Calculated properties

When Zn-site Ga in ZnLiCl3 [No. 36] (1 of 6 replaced) is calculated with PBEsol+D3(BJ) (remark: doubtful: it includes the strain energy of another functional's geometry), the substitution energy is 1.27 eV.
We ran DFT (r2SCAN) on the (110) surface of ScHfIrPd [F-43m] (4.6 Å film) and found that its calculated band gap is 0.00 eV.
We ran DFT-PBEsol on the (100) surface of InGa3Al2N6 [C2] (9.6 Å film) and found that its ionization energy is 5.78 eV.
When Ti3AlC2 [P63/mmc] is calculated with DFT-PBEsol, the density of states within about 0.4 eV of the Fermi level is 0.321 states/eV per atom.
When a neutral H vacancy (site 3 of 3) in RbKCaH4 [I4mm] (35-atom cell) is calculated with DFT (r2SCAN), the net spin moment of the cell is 1 μB and the largest spin moment on one atom is 0.052 μB.
We ran MS-B86bl on the (100) surface of CaRuRhAs2 [I-4m2] (6.1 Å film) and found that its work function is 3.90 eV.
When a sheet of PtTa2Se6 is calculated with r²SCAN+SOC, the work function is 5.08 eV.
We ran r²SCAN+D3(BJ)-ATM on Rh substituting for Sn in Cu2HgSnTe4 [I-42m] (1 in 4) and found that its substitution energy is 0.82 eV.
We ran r²SCAN+rVV10 on Mn-site Fe in Bi2Mn2Ca [No. 164] (1 of 12 replaced) (remark: doubtful: the moment doesn't fit the electron count, so bands are partly filled on this k-mesh) and found that its net spin moment of the cell is 1.159 μB and its largest spin moment on one atom is 4.421 μB.
We ran DFT (r2SCAN) on a neutral Al vacancy (5-fold site) in SrAgAl6 [P4/mmm] (32-atom cell) and found that its mean outward shift of the defect site's first shell of neighbours is -0.142 Å and its largest shift of a host atom is 0.166 Å.
We ran hybrid DFT (HSE06) on Cu-site Ag in CuBaSi2P3 [No. 11] (1 of 6 replaced) and found that its calculated widest gap near the Fermi level is 1.250 eV and its calculated gap between filled and empty levels is 1.250 eV.
When the (10-10) surface of Hf2As [P-62m] (12.5 Å film) is calculated with hybrid DFT (HSE06), the work function is 3.95 eV.
We ran DFT (r2SCAN) on a neutral interstitial Li atom in Se [No. 19] (32-site supercell, all Δμ = 0 relative to the elemental phases) (remark: doubtful: it includes the strain energy of another functional's geometry) and found that its formation energy is -1.24 eV.
When Ti6SiC2 [No. 174] is calculated with MS-PBEl, the density of states within about 0.4 eV of the Fermi level is 0.594 states/eV per atom and the energy of mixing from Ti2Si and Ti2C in the P-62m structure is -23.39 meV/atom.
We ran HSE12s on MgPd4Zn3 [P4/mmm] and found that its density of states within about 0.4 eV of the Fermi level is 0.201 states/eV per atom.
When the (100) surface of K4H3F [I4/mmm] (8.2 Å film) is calculated with DFT-PBEsol, the ionization energy is 3.75 eV.